DFT results

According to rev-vdW-DF2, the reaction Co(tmeda)* → Co* + tmeda* on Co(0001) (tmeda: tetramethylethylenediamine) (remark: this method missed its lab check) has a barrier height from the adsorbed reactant to the transition state of 1.46 eV.

At the r2SCAN+rVV10 level, a shorted FeCAP made of (001)-oriented Pca21 Hf0.5Zr0.5O2 and W(110) electrodes (8 cation planes thick, ordered alloy, bcc W strained to fit the film, abrupt single-domain model, polarization counted from cubic fluorite, with 1/2 O added for each outermost cation at its top interface, polarized toward the top interface, at the interface that the polarization points away from) (remark: not checked against measurements) shows a number of contacts per unit area between film Zr and electrode W atoms of 13.9 per nm², a shortest contact distance between film Zr and electrode W atoms of 2.94 Å and an average Zr(film)–W(electrode) bond length of 3.40 Å.

According to r²SCAN, the γ-line for a rigid shift of 1/2[1-10] on the (111) plane of Si (Fd-3m) (shuffle-type slip plane) (remark: not checked against measurements) has an unstable stacking fault energy γ_usf with in-plane relaxation also allowed of 1771 mJ/m² and a position of the unstable stacking fault as a fraction of the slip vector (normal and lateral relaxation) of 0.5.

At the transition-state theory on optB88-vdW//r2SCAN+rVV10 level, the reaction [C4H9S]* + Hf(MeCp)2Me2 → Me* + [C4H9S]Hf(MeCp)2Me (Hf(MeCp)2Me2 = dimethylbis(methylcyclopentadienyl)hafnium) at a full inhibitor layer of butanethiol (bound by BuSH + OH* → C4H9S* + H2O; 3.3 per nm²) on a-HfO2 with a surface OH coverage of 6.7 per nm² (1.19 nm² slab cell, gas phase at 10 Pa) (remark: not checked against measurements; an unconfirmed saddle; in the adsorbed product the ligand only bridges to the surface; one patch of a glass that a learned potential made; the separated products may be too high; with estimated vibrations) shows a log10(r_net / s⁻¹) per site at 150 °C, competing reactions neglected of -9.2, a log10(r_net / s⁻¹) per site at 250 °C, competing reactions neglected of -8.1 and a log10(r_net / s⁻¹) per site at 350 °C, competing reactions neglected of -7.4.

According to GGA-PBEsol, a Cu adatom on a pseudomorphic monolayer of Ni on Cu(111) (remark: the added element's arrangement is assumed) has a nearest-neighbor Ni distance at the lowest-energy site of 2.33 Å, an elevation above the unadsorbed surface's outermost atom at the energetically lowest site of 1.76 Å, a net Bader charge at the lowest-energy adsorption site of 0.10 e, an absolute Hirshfeld spin moment of the adatom at its most stable site of 0.03 Bohr magnetons and a hcp−fcc hollow-site energy difference of 0.002 eV.

According to optB88-vdW//rev-vdW-DF2, the decomposition of chemisorbed or physisorbed HCN to surface-bound CN and H on Si/Ti-terminated Ti5Si3(0001) (remark: not checked against measurements; its magnetic state may differ from rev-vdW-DF2's; the program warned about an electronic state) has a reaction energy for separately adsorbed reactants and products of -0.12 eV.

According to ωB97M-V//ωB97X-D3(BJ), gaseous Pd(O2CH)2 (name: bis(formato)palladium) has a ΔE_relax (cation, neutral geometry → cation geometry) of -0.09 eV and an anion relaxation energy (E_relaxed − E_neutral geometry) of -1.19 eV.

At the rev-vdW-DF2 level, the decomposition of adsorbed HfCl4 to adsorbed HfCl3 and adsorbed Cl on silicon-terminated HfSi(210) (indexed with b < c < a) (remark: this method missed its lab check) shows a barrier height from the adsorbed reactant to the transition state of 0.40 eV and a TS energy vs. gas-phase reactant of -2.30 eV.

According to ωB97M-V without VV10//ωB97X-D3(BJ), gaseous SiFClI (name: chlorofluoroiodosilyl radical) has a μ of 0.89 D.

According to r2SCAN + one-dimensional multiphonon theory with HSE06 coupling, the V_Ga-V_O complex in ZnGaInO4 (P2/m) (ordered-cation model, O site with local environment Ga×2, Zn×2, mean 1.99 Å, N↑ − N↓ equivalent to 1 μB at q = 0 and 0 μB at q = -1) (remark: such values missed their lab check badly, and real capture can be far faster) has an electron capture cross-section σn at 300 K via direct multiphonon emission, defect charge q = 0 before capture of 3.9e-20 cm².

At the harmonic transition-state theory on optB88-vdW//rev-vdW-DF2 level, the reaction CH3OH* + Br* → CH3O* + HBr* on Mo(111) (remark: the same calculation in rev-vdW-DF2 missed its lab check on barriers) shows a log10 of the forward rate constant in s⁻¹ at 200 °C, per site at unit coverages of -0.5, a log10 of the forward rate constant in s⁻¹ at 300 °C, per site at unit coverages of 2.0, a log10 of the forward rate constant in s⁻¹ at 400 °C, per site at unit coverages of 3.8 and a log10 of the backward rate constant in site⁻¹ s⁻¹ at 300 °C and unit coverages of 12.7.

According to DD-RSH-CAM, Ru_Si in 4H-SiC (P63mc) (site 2b, first coordination shell 4 × C, average site–C distance 1.89 Å) (remark: less sure for a partly filled d or f shell; a charge may not be stable) has a (2+/+) double donor level above the valence band of 0.09 eV and a (2+/+) double donor level below the conduction band of 3.25 eV.

At the r2SCAN+rVV10 level, a rutile cell of 8 TiO2 formula units in which 2 Sc and 2 Ta occupy Ti sites (lowest arrangement found, stress-free, space group Imma) (remark: not checked against measurements) shows a ⟨Ti–X⟩ bond length of 1.958 Å, a d_min of Ti bonds of 1.861 Å, an effective coordination number of Ti of 5.7, a maximum Ti displacement from the ideal position of 0.13 Å, a ⟨Sc–X⟩ bond length of 2.084 Å and a d_min of Sc bonds of 2.082 Å.

At the r2SCAN+rVV10 level, an isolated Cu adatom on Pt(111) (remark: the program warned about an electronic state) shows a nearest-neighbor Pt distance at the saddle point of the minimum-barrier hop of 2.40 Å, a perpendicular height at the transition state for the most favourable hop, referenced to the clean surface's highest atom of 1.84 Å, a Bader charge at the saddle point for the most favorable hop of 0.39 e and a magnitude of the adatom's Hirshfeld magnetic moment (spin only) at the easiest hop's transition state of 0.00 Bohr magnetons.

According to ωB97M-V//ωB97X-D3(BJ), the electron-induced dipolar dissociation of gaseous YCl3(CO) into Cl⁻ and YCl2(CO)⁺ (remark: not checked against measurements) has a thermochemical reaction threshold ΔE(0 K) of 8.03 eV.

At the LDA level, wurtzite AlN co-doped with In (16.7% of cation sites) and Y (16.7% of cation sites) (unstressed, disorder represented by a single Al32In8Y8N48 quasirandom cell) shows a clamped static relative permittivity perpendicular to the c axis of 10.07 and a static dielectric tensor component ε33 at fixed strain of 12.11.

At the LAK + a wind-force scattering model level, the exchange of a solute Al atom with a neighboring Ta vacancy in Ta (Im-3m) (jump vector (0.5, 0.5, 0.5) in fractional coordinates, jump length 2.86 Å) (remark: the same calculation in r2SCAN missed its lab check; its sign is often wrong in transition metals) shows an electromigration wind-force coefficient K, Z*_wind × ρ, with j parallel to the jump vector (negative = force in the direction of electron flow) of 51 μΩ-cm.

At the ωB97X-D3(BJ) level, the transition state of the gas-phase oxygen transfer OsO4 + CO → OsO3 + CO2 (on the singlet surface) (remark: spin-contaminated) shows a modulus of the imaginary frequency ω‡ of 945 cm^-1, an Os–C distance for the extra bond between the two reactants of 3.02 Å, a Mayer bond order of the extra osmium–carbon bond connecting the two reactant fragments of 0.16, a total Hirshfeld charge of the reactant 1 fragment of -0.06 e and a magnitude of the net spin population on the first reactant's atoms of 0.45.

At the r²SCAN level, an extra Si atom in amorphous Ta50N32O18 (relaxed from the largest voids, mean over sites) (remark: not checked against measurements; a learned potential made the glass; the glass settled further at some sites) shows a solution energy with bulk silicon as the reference state of 0.55 eV.

At the r²SCAN level, Pca2₁ HfO2 with 9.38% Ca on cation sites, compensated by vacancies on 4.69% of O sites (fully relaxed, one Hf29Ca3O61 special quasirandom structure (SQS), single-domain, x_1 along the long axis and x_3 along P, with P referenced to fluorite) (remark: not checked against measurements; the polar phase is strongly distorted; a more distorted form of the stress-free polar phase is lower) shows a stress-form piezoelectric constant (e33) of -0.45 C m⁻², a stress-form piezoelectric constant (e31) of -0.08 C m⁻², a stress-form piezoelectric constant (e32) of -1.20 C m⁻², a stress-form piezoelectric constant (e15) of 0.22 C m⁻² and a stress-form piezoelectric constant (e24) of 0.52 C m⁻².

At the ωB97X-D3(BJ) level, gaseous GeH(OH) (name: hydrido(hydroxo)germanium) shows a distance between the central Ge atom and a coordinating H atom of 1.591 Å, a distance between the germanium and oxygen atoms of 1.790 Å and a H-Ge-O bond angle of 92 °.

According to GGA-PBEsol, polar orthorhombic (Pca21) Hf0.5Zr0.5O2 with Mg on 3.12% of the cation sites and compensating vacancies on 1.56% of the O sites (clamped to the polar phase's (111) plane at -1% biaxial strain, in its own lowest orientation, one quasi-random Zr16Hf15MgO63 cell) (remark: not checked against measurements) has a min(apc, bpc, cpc) of 5.024 Å, an intermediate pseudocubic lattice parameter of 5.050 Å and a maximum pseudocubic lattice parameter of 5.212 Å.

According to HSE06-D3(BJ)//r2SCAN+rVV10, the reaction N-MoCl4* + NH3 → N-MoCl3(NH2)* + HCl (co-reactant's ligand exchange; following N-H* + MoCl5 → N-MoCl4* + HCl; the grafted Mo is bonded to one N of the surface; one surface proton has also moved) on β-Si3N4(0001) substrate with reactive-site densities of 6.0 NH2/nm² and 6.0 NH/nm² (surface cell area 1.50 nm²) (remark: r2SCAN+rVV10 missed its lab check on barriers) has a forward reaction barrier from the adsorbed state of 1.33 eV and an apparent activation energy (TS relative to the separated reactants) of 0.49 eV.

At the optB88-vdW//rev-vdW-DF2 level, atomic I adlayer on Al-terminated Al3Ti(110) (1.4 nm² surface supercell) (remark: not checked against measurements; the surface itself rearranges) shows an average formation energy per adsorbed species at 8.6 per square nanometre, relative to I2 in the gas phase of -1.22 eV.

At the RPBE//rev-vdW-DF2 level, the elementary step N2H4* + O* ⟶ NH2NH* + OH* on O-precovered Ru(0001) at 11.8 O per nm² (1.02 nm² surface supercell) (remark: the barrier may be too low, as DFT didn't follow the whole path) shows an ETS − EIS, with the reactants adsorbed separately as the initial state of 0.99 eV, an Ea,rev (from separately adsorbed products) of 1.08 eV and a difference in gas-referenced transition-state energy between the covered and clean surfaces (covered − clean) of 1.78 eV.

According to ωB97M-V//ωB97X-D3(BJ), the gas-phase dissociative electron attachment e⁻ + SeMe(iPr) → Se(iPr)⁻ + CH3 (remark: not checked against measurements) has a thermochemical reaction threshold ΔE(0 K) of 0.81 eV.

According to CCSD(T)//ωB97X-D3(BJ), the gas-phase dissociative ionization e⁻ + SiCl(OMe)2 → SiCl(OMe)⁺ + OCH3 + 2 e⁻ (remark: not checked against measurements) has a thermochemical reaction threshold ΔE(0 K) of 12.04 eV.

According to r2SCAN+rVV10, one Nb atom on free-standing monolayer GaS with one S vacancy in the upper face (at its deepest site) (remark: the atom pulls one of the sheet's from its place) has a z (mid-plane of the sheet = 0) of 0.11 Å, a Bader charge on the Nb atom of 0.75 e, a Hirshfeld spin moment of Nb of 0.61 Bohr magnetons, a total magnetic moment of 1 Bohr magnetons, a nearest-neighbour Nb–Ga distance of 2.50 Å and a nearest-neighbour Nb–S distance of 2.68 Å.

According to LAK on r2SCAN geometries, an O atom (bonded to 2 In, 1 Ga and 1 Zn at 1.97 to 2.21 Å) in amorphous In-Ga-Zn oxide (In:Ga:Zn = 2:2:1) (defect-free, quenched sample 3) (remark: such values missed their lab check; a learned potential made the glass) has a nuclear quadrupole coupling constant C_Q of ¹⁷O of 1.69 MHz.

According to PBEsol ΔSCF on r2SCAN+rVV10 geometries, an O atom (in C6H14O3V; bonded to V; accepting an H bond from O) of the adsorbed product of the step O-H* + VO(OiPr)3 → O-VO(OiPr)2* + iPrOH on α-cristobalite SiO2(101) with 4.9 single silanols per nm² (coverage 0.61 per nm²) (remark: its lab check passed, but had no case like this; the product may have lower forms) has an EB(O 1s) (adsorbate-free surface E_vac = 0, calibrated to one experimental line) of 536.95 eV and an EB(O 1s) − EB(substrate O 1s) of -0.99 eV.

According to LAK on r2SCAN geometries, an O atom (bonded to 2 Ga and 1 Zn; 3.81 Å from the defect) at an O vacancy holding one H (charge -1; as H on metal; the missing O was bonded to 2 Ga and 2 Zn; nearest metals Ga at 1.3 Å, Zn at 1.8 Å, Zn at 2.0 Å, Zn at 3.1 Å and Ga at 3.6 Å) in amorphous In-Ga-Zn oxide (In:Ga:Zn = 1:3:6) (remark: such values missed their lab check; a learned potential made the glass; metals trap two of the electrons, and in HSE06 such forms are almost never as stable as charge +1; includes a lasting rearrangement of the glass) has a nuclear quadrupole coupling constant C_Q of ¹⁷O of 4.07 MHz.

According to detailed balance with unit sticking on r2SCAN+rVV10//rev-vdW-DF2, NHNH on Rh(211) (remark: the same calculation in rev-vdW-DF2 missed its lab check on binding energies; the slab's lower magnetic state isn't used) has a log10 of the desorption rate constant in s⁻¹ at 200 °C of -13.5, a log10 of the desorption rate constant in s⁻¹ at 300 °C of -8.0 and a log10 of the desorption rate constant in s⁻¹ at 400 °C of -4.3.